Simulation summary

[DD-r2SCAN] HfZrO4 [Pc, #7], N at the O position, on the O sublattice with 1 Hf and 2 Zr neighbours, average bond length 2.11 Å, total magnetization 0 μB for q = +3 and 1 μB for q = +2, in a metastable structure at q = +2 (remark: it has rearranged away from the named sites; a lower electronic state was found; the carrier changes its orbital on the way; one vibration describes it poorly; the host also self-traps holes; such barriers missed their lab check, and real ones can be far lower): classical capture barrier from the configuration-coordinate curves (hole capture at charge +2) = 0.11 eV, Marcus capture barrier (hole capture at charge +2) = 0.11 eV
[DD-r2SCAN] alpha-quartz SiO2 [P3221, #154], Ge–C complex (Ge(Si)–C(Si)), total magnetic moment 1 μB for q = -1 and 0 μB for q = -2 (remark: one charge is never the lowest (negative U); the same atoms are lower as another defect; such barriers missed their lab check, and real ones can be far lower): classical capture barrier from the configuration-coordinate curves (electron capture at charge -1) = 0.01 eV, Marcus capture barrier (electron capture at charge -1) = 0.01 eV
[HISS] 4H-SiC [P63mc, #186], F–C complex (F(i)–C(Si)), h configuration on the Si sublattice, M(q = 0) = 1 μ_B, M(q = -1) = 0 μ_B, with the q = -1 state metastable (remark: one charge is never the lowest (negative U); the pair isn't bound at some charges; from an extrapolated curve; such barriers missed their lab check, and real ones can be far lower): classical capture barrier from the configuration-coordinate curves (hole capture at charge -1) = 1.09 eV
[HSE06] rutile GeO2 [P42/mnm, #136], Y at the Ge position, total magnetic moment 1 μB for q = 0 and 0 μB for q = -1 (remark: such barriers missed their lab check, and real ones can be far lower): classical capture barrier from the configuration-coordinate curves (electron capture at charge 0) = 0.78 eV
[DD-r2SCAN] c-In2O3, Se at the O position, total magnetic moment 1 μB for q = +5 and 0 μB for q = +4 (remark: it has rearranged away from the named sites; one charge is never the lowest (negative U); an unsure charge correction; the host also self-traps holes; such barriers missed their lab check, and real ones can be far lower): classical capture barrier from the configuration-coordinate curves (hole capture at charge +4) = 0.05 eV, Marcus capture barrier (hole capture at charge +4) = 0.05 eV
[HISS] theta-Al2O3, N at the O position, O site, CN = 3 (Al), d_avg = 1.83 Å, M = 0 μB (q = +3), 1 μB (q = +2) (remark: it has rearranged away from the named sites; the same atoms are lower as another defect; a lower electronic state was found; the carrier changes its orbital on the way; one vibration describes it poorly; such barriers missed their lab check, and real ones can be far lower): classical capture barrier from the configuration-coordinate curves (hole capture at charge +2) = 0.61 eV
[HSE06] cubic diamond (C), H–vacancy complex (H(i)–V(C)), total magnetic moment 0 μB for q = +1 and 1 μB for q = 0 (remark: may be a broken-symmetry spin state; such barriers missed their lab check, and real ones can be far lower): classical capture barrier from the configuration-coordinate curves (hole capture at charge 0) = 0.60 eV, Marcus capture barrier (hole capture at charge 0) = 0.35 eV
[r2SCAN] wurtzite GaN [P63mc, #186], Ge–Fe complex (Ge(Ga)–Fe(Ga)), total magnetic moment 5 μB for q = +1 and 4 μB for q = 0 (remark: such barriers missed their lab check, and real ones can be far lower): classical capture barrier from the configuration-coordinate curves (electron capture at charge +1) = 0.00 eV, Marcus capture barrier (electron capture at charge +1) = 0.00 eV, classical capture barrier from the configuration-coordinate curves (hole capture at charge 0) = 1.22 eV, Marcus capture barrier (hole capture at charge 0) = 1.27 eV
[HISS] rutile (TiO2), Os at the Ti position, total magnetic moment 2 μB for q = 0 and 1 μB for q = -1 (remark: depends on the cell's size; the host also self-traps holes; such barriers missed their lab check, and real ones can be far lower): classical capture barrier from the configuration-coordinate curves (hole capture at charge -1) = 2.10 eV, Marcus capture barrier (hole capture at charge -1) = 2.25 eV
[r2SCAN] diamond cubic Si [Fd-3m], C on Si's site next to Pt on Si's site, net spin 0 μB at charge 0 and 1 μB at charge -1 (remark: from an extrapolated curve; such barriers missed their lab check, and real ones can be far lower): classical capture barrier from the configuration-coordinate curves (hole capture at charge -1) = 1.29 eV
[HISS] wurtzite AlN [P63mc, #186], H–Ca complex (H(i)–Ca(Al)), total magnetic moment 0 μB for q = 0 and 1 μB for q = -1, metastable configuration at q = -1 (remark: one charge is never the lowest (negative U); one vibration describes it poorly; the carrier changes its orbital on the way; such barriers missed their lab check, and real ones can be far lower): classical capture barrier from the configuration-coordinate curves (hole capture at charge -1) = 0.85 eV
[HISS] ZnTe [F-43m, #216], Fe at the Zn position, total magnetic moment 4 μB for q = 0 and 3 μB for q = -1 (remark: such barriers missed their lab check, and real ones can be far lower): classical capture barrier from the configuration-coordinate curves (electron capture at charge 0) = 0.36 eV, Marcus capture barrier (electron capture at charge 0) = 0.35 eV
[HSE06] zinc-blende SiGe, vacancy–vacancy complex (V(Ge)–V(Ge)), ordered-alloy cell, N↑ − N↓ equivalent to 0 μB with defect charge 0 and 1 μB with defect charge -1 (remark: the same atoms are lower as another defect; the spin is unsure; may be a broken-symmetry spin state; from an extrapolated curve; such barriers missed their lab check, and real ones can be far lower): classical capture barrier from the configuration-coordinate curves (hole capture at charge -1) = 0.20 eV
[HSE06] InGaZnO4 [P2/m, #10], O–W complex (O(i)–W(In)), ordered cation arrangement, at the In site with 6 O nearest neighbours, mean distance 2.19 Å, net magnetization 1 μB in charge state +2 and 0 μB in charge state +1, metastable structure in charge state +2 (remark: one charge is never the lowest (negative U); such barriers missed their lab check, and real ones can be far lower): classical capture barrier from the configuration-coordinate curves (electron capture at charge +2) = 0.10 eV, classical capture barrier from the configuration-coordinate curves (hole capture at charge +1) = 0.15 eV
[DD-r2SCAN] monoclinic ZrO2 [P21/c], Au on Zr's site, net spin 0 μB at charge +1 and 1 μB at charge 0 (remark: one charge is never the lowest (negative U); the carrier changes its orbital on the way; one vibration describes it poorly; the host also self-traps holes; such barriers missed their lab check, and real ones can be far lower): classical capture barrier from the configuration-coordinate curves (hole capture at charge 0) = 0.30 eV
[DD-r2SCAN] beta-Si3N4 [P63/m, #176], C at the Si position, total magnetic moment 1 μB for q = -1 and 0 μB for q = -2 (remark: one charge is never the lowest (negative U); from an extrapolated curve; such barriers missed their lab check, and real ones can be far lower): classical capture barrier from the configuration-coordinate curves (hole capture at charge -2) = 1.89 eV
[HISS] diamond-cubic Ge [Fd-3m], As on Ge's site next to P on Ge's site, net spin 1 μB at charge +1 and 0 μB at charge 0, in a metastable form at charge 0 (remark: the pair isn't bound at some charges; from an extrapolated curve; such barriers missed their lab check, and real ones can be far lower): classical capture barrier from the configuration-coordinate curves (electron capture at charge +1) = 0.15 eV
[HISS] monoclinic HfO2 [P21/c, #14], Si–Nb complex (Si(Hf)–Nb(Hf)), total magnetic moment 2 μB for q = -1 and 1 μB for q = -2, metastable configuration at q = -2 (remark: such barriers missed their lab check, and real ones can be far lower): classical capture barrier from the configuration-coordinate curves (electron capture at charge -1) = 0.11 eV
[HISS] rutile SnO2, Ga at the Sn position, total magnetic moment 1 μB for q = 0 and 0 μB for q = -1 (remark: such barriers missed their lab check, and real ones can be far lower): classical capture barrier from the configuration-coordinate curves (electron capture at charge 0) = 0.28 eV, Marcus capture barrier (electron capture at charge 0) = 0.28 eV, classical capture barrier from the configuration-coordinate curves (hole capture at charge -1) = 0.00 eV, Marcus capture barrier (hole capture at charge -1) = 0.00 eV
[HISS] B4 ZnO, P at the O position, total magnetic moment 1 μB for q = 0 and 0 μB for q = -1 (remark: the carrier changes its orbital on the way; from an extrapolated curve; such barriers missed their lab check, and real ones can be far lower): classical capture barrier from the configuration-coordinate curves (hole capture at charge -1) = 1.00 eV
[r2SCAN] rock-salt MgO, Re at the Mg position, total magnetic moment 2 μB for q = +1 and 1 μB for q = 0 (remark: the carrier changes its orbital on the way; such barriers missed their lab check, and real ones can be far lower): classical capture barrier from the configuration-coordinate curves (electron capture at charge +1) = 0.10 eV, Marcus capture barrier (electron capture at charge +1) = 0.09 eV, Marcus capture barrier (hole capture at charge 0) = 1.56 eV
[r2SCAN] zinc-blende GaAs, H–Ga complex (H(i)–Ga(As)), total magnetic moment 1 μB for q = 0 and 0 μB for q = -1 (remark: such barriers missed their lab check, and real ones can be far lower): classical capture barrier from the configuration-coordinate curves (electron capture at charge 0) = 0.21 eV